DFT results

[PET-OMat-S (machine-learned potential)] Sn₂PbSeTe₂ (P2₁/m): volume = 32 Å³ per atom